| Crystal | Symmetry | Functional | RPA underbinding in the cohesive energy [eV per atom] |
|---|---|---|---|
| Ca2OI2 | Ibam | derived from diffusion Monte Carlo on cohesion (with LDA's fixed nodes) and from the RPA on formation and cohesion (on r2SCAN's orbitals) | 0.21 |
| NaBaTeF | P4/nmm | derived from diffusion Monte Carlo on cohesion (with LDA's fixed nodes) and from the RPA on formation and cohesion (on r2SCAN's orbitals) | 0.16 |
| olivine-type LiMgPO4 | - | derived from diffusion Monte Carlo on cohesion (with LDA's fixed nodes) and from the RPA on formation and cohesion (on r2SCAN's orbitals) | 0.20 |
| PH4Br | P4/nmm | derived from diffusion Monte Carlo on cohesion (with LDA's fixed nodes) and from the RPA on formation and cohesion (on r2SCAN's orbitals) | 0.09 |
| Ca2NBr | R-3m | derived from diffusion Monte Carlo on cohesion (with LDA's fixed nodes) and from the RPA on formation and cohesion (on r2SCAN's orbitals) | 0.24 |
| Ca2P2S6 | P2_1/c | derived from diffusion Monte Carlo on cohesion (with LDA's fixed nodes) and from the RPA on formation and cohesion (on r2SCAN's orbitals) | 0.20 |
| Sb2Se5 | Fdd2 | derived from diffusion Monte Carlo on cohesion (with LDA's fixed nodes) and from the RPA on formation and cohesion (on r2SCAN's orbitals) | 0.06 |
| wurtzite-derived BeSiN2 | - | derived from diffusion Monte Carlo on cohesion (with LDA's fixed nodes) and from the RPA on formation and cohesion (on r2SCAN's orbitals) | 0.23 |